compound & case & functional & remark & integrated IR absorption intensity per cell, polarised along the surface normal [km/mol] \\
\hline
hydroxylated (101) face of α-cristobalite SiO$_{2}$ with 4.9 OH nm⁻² present as single silanols & band of the Si-O stretch of OH bonded to Hf and Si (one mode per cell) at the reacting site before the step O-HfBr3* + H2O → O-HfBr2(OH)* + HBr (earlier: HfBr4 binds at O-H and loses Br as HBr), simulation cell of 1.6 nm² & GGA-PBEsol & not checked against measurements; less sure, as it couples to atoms that were held & 35 \\